Calculated properties

[r2SCAN] monoclinic AcPt2Si2 in C2/m: atomic volume = 19 Å^3/atom
[optB86b-vdW] HgSn7F32 in P4/mmm: atomic volume = 14 Å^3/atom
[PBEsol] layer of Al3InAs4 on −0.8%-strained Ge7Sn, starting with the cation plane: magnitude of the barrier strain = 0.712 %
[r2SCAN+rVV10] cubic CaLaNi4 in F-43m, (111) slab, without spin polarization: surface energy γ = 1.4 J/m^2
[r2SCAN+rVV10] CdI2-type MgBr2 in P-3m1, (0001) surface: VBM depth below vacuum = 7.7 eV
[r2SCAN+rVV10] monoclinic Tl2CdCl4 in P2_1: formation enthalpy = -1.3 eV per atom
[r2SCAN (Freysoldt)] three-coordinated vacancy in the polar phase of HfO2 (Δμ(O) = −2 eV): first-electron lattice relaxation energy E_rel = 1.04 eV, optical ionization energy of the first trapped electron = 3.27 eV, E_bind = 0.000 eV
[B3LYP-D3(BJ) saddle energies with OrbMol vibrations in Eyring rates] HF in the presence of O=C(O)C(Cl)(Cl)Cl at 500 Pa and 210 °C (remark: the pressure is the additive's, beside 1,000 Pa of HF): fraction of the nitride etch rate due to the additive = 0.74, log10 of the nitride selectivity = 4.08
[DD-r2SCANH with spin-orbit coupling] trigonal BaLa2O2F4 in P-3m1: calculated VBM–CBM gap = 7.6 eV
[r2SCAN+rVV10] α-AgGaO2, (01-12) slab: VBM depth below vacuum = 5.5 eV
[HSE06, with the vacuum from r2SCAN+rVV10] monoclinic TlSbO2 in C2/c, (010) slab: IP_HSE06 = 4.82 eV, HSE06 electron affinity of the most stable surface = 3.04 eV
[r2SCAN] orthorhombic DyIrSi in Pnma (remark: 4f moments left out): magnetic moment per atom = 0.0 μ_B/atom
[r2SCAN] spinel MgSc2Se4 in Fd-3m: atomic volume = 25 Å^3/atom
[r2SCAN] tetragonal Rb2CaH4 in I4/mmm: magnetic moment per atom = 0.0 μ_B/atom
[PBEsol] hexagonal TiRe4OsN2 in P-6m2: density = 17.54 g/cm3, total DOS at the Fermi energy = 0.57 per eV per atom
[r2SCAN] orthorhombic SrTbAl4 in Pmma: density = 4.54 g/cm3, E_hull (compound itself excluded from the hull) = 25 meV per atom, total DOS at the Fermi energy = 0.44 per eV per atom